Calculated properties

- tetragonal Ag₂CoSiO₄ (#121): DFT (PBEsol) (remark: without LO-TO splitting) highest phonon wavenumber at q = 0 (without LO–TO splitting) 831 cm-1
- monoclinic Co₃NiF₄Br₄ (#8): r2SCAN+rVV10 (remark: doubtful) harmonic mean of the directional hole effective masses 5.726 m_0
- Sn2O3 (R-3): DFT (PBEsol) formation enthalpy -1.53 eV per atom
- Ga3AlAsP3 (Pm): HISS computed direct band gap 2.395 eV
- orthorhombic Pb₂AlTaO₆ (#25): HSE06 hybrid DFT computed direct band gap 2.510 eV
- monoclinic RbAgAsCl₆ (#5): HSE06 hybrid DFT formation enthalpy -0.86 eV per atom
- delta-AuSn (P63/mmc), +3% uniaxial strain along [1-100]: HISS softest optical mode frequency at q = 0 (negative if unstable) 48.88 cm-1
- rhombohedral NbInO₂ (#166): DFT (PBEsol) formation enthalpy -1.76 eV per atom